DFT results

With DFT-HSE06, we obtain for a (112̄0)-oriented surface of AlMoN₂ (P3m1) (4.5 Å film) a DOS within ~0.2 eV of EF of 0.160 states/eV per atom.

With DFT-PBEsol, we obtain for a (0 0 1)-oriented surface of Pd₁₃Rh₂ (P1̄) (7.6 Å film) a DOS within ~0.2 eV of EF of 1.894 states/eV per atom, a near-EF spin polarization of -9.79 % and a maximum local spin moment of 0.914 μ_B.

With DFT-PBEsol, we obtain for the (110) surface of TiW2Mn (F-43m) (6.5 Å film) a DOS within ~0.2 eV of EF of 1.174 states/eV per atom, a near-EF spin polarization of -0.37 % and a maximum local spin moment of 2.166 μ_B.

Calculations on a (101̄1)-oriented surface of AlB2-type B₂Hf (10.6 Å film) with DFT-r2SCAN yield a DOS within ~0.2 eV of EF of 0.234 states/eV per atom.

Calculations on the (100) surface of ScHfIr2 (I4/mmm) (8.8 Å film) with DFT-HSE06 (remark: doubtful) yield a DOS within ~0.2 eV of EF of 0.490 states/eV per atom.

Calculations on a (0001)-oriented surface of Sn₂Ta (P6₄22) (9.8 Å film) with DFT-HSE06 yield a DOS within ~0.2 eV of EF of 0.756 states/eV per atom.

Calculations on a (1 0 0)-oriented surface of LaPt₂ScZn (I4̄m2) (6.1 Å film) with DFT-r2SCAN yield a DOS within ~0.2 eV of EF of 0.591 states/eV per atom.

With PBEsol+SOC, we obtain for a 2D sheet of S₈VZr₃ (R3̄m) (1 layer) a DOS within ~0.2 eV of EF of 0.397 states/eV per atom, a maximum local spin moment of 1.010 μ_B and a maximum absolute local orbital moment of 0.027 μ_B.

With DFT-PBEsol, we obtain for a (1 1 0)-oriented surface of NiSi (P4/mmm) (9.2 Å film) a DOS within ~0.2 eV of EF of 0.493 states/eV per atom.

Calculations on a (0 1 0)-oriented surface of Ru₆SiV₅ (Cmmm) (19.0 Å film) with DFT-PBEsol yield a DOS within ~0.2 eV of EF of 1.024 states/eV per atom.

Calculations on a (101̄1)-oriented surface of Ni₂Ru₅ (R3̄m) (11.4 Å film) with DFT-r2SCAN yield a DOS within ~0.2 eV of EF of 1.274 states/eV per atom.

With DFT-PBEsol, we obtain for a (1 0 0)-oriented surface of Ag₂CuSnTe₄ (I4̄2m) (15.3 Å film) a DOS within ~0.2 eV of EF of 0.415 states/eV per atom.

With DFT (LDA), we obtain for a (112̄0)-oriented surface of Hf₃N (R3̄c) (11.0 Å film) a DOS within ~0.2 eV of EF of 0.821 states/eV per atom.

With EV93, we obtain for a (0001) film of Ca (about 13 Å thick) a DOS within ~0.2 eV of EF of 1.388 states/eV per atom.

With WC, we obtain for the (100) surface of CaFe2SiP (I4mm) (5.8 Å film) a DOS within ~0.2 eV of EF of 0.685 states/eV per atom, a near-EF spin polarization of -38.37 % and a maximum local spin moment of 1.700 μ_B.

Calculations on the (110) surface of V4Rh5 (I4/mmm) (11.3 Å film) with DFT-PBEsol yield a DOS within ~0.2 eV of EF of 1.216 states/eV per atom, a near-EF spin polarization of 25.89 % and a maximum local spin moment of 1.137 μ_B.